When an ordinary near-interfacial Si-Si bond in atomistic model 2 of SiO2 on a Si(001) substrate (1.9 Å into the Si from interface 1, total charge 0, reaction: Si-Si + H2 → Si-H + H-Si) is calculated with HSE06 hybrid DFT (remark: one path at one site in one model; not checked against measurements), the Ea (forward) is 1.88 eV, the Ea,rev is 2.01 eV and the EFS − EIS is -0.13 eV. When a Si dangling bond (backed by three Si, a centre of the Pb family) near the interface of SiO2 on Si0.75Ge0.25(110) strained to Si (0.9 Å into the Si0.75Ge0.25 from interface 1, total charge 0, reaction: Si• + HCl → Si-Cl + H) is calculated with RPBE (remark: one path at one site in one model; the released atom ends up bonded, not free; not checked against measurements), the Ea (forward) is 0.21 eV. We ran HISS on a near-interface Si dangling bond with two C and one N back-bonds at nitrided SiO2 on 4H-SiC(11-20) (0.6 Å into the 4H-SiC from interface 1, total charge 0, reaction: Si-H + HF → Si-F + H2) (remark: one path at one site in one model; an end point may not be fully relaxed; not checked against measurements) and found that its Ea (forward) is 1.40 eV. When a regular Si-O bond near the interface of amorphous SiO2 on amorphous InGaZnO4 (model 2) (2.1 Å into the amorphous SiO2 from interface 1, total charge 0, reaction: Si-O + HF → Si-F + H-O) is calculated with HSE06 hybrid DFT (remark: one path at one site in one model; may include a change elsewhere in the stack; not checked against measurements), the Ea (forward) is 1.89 eV, the Ea,rev is 0.79 eV and the EFS − EIS is 1.10 eV.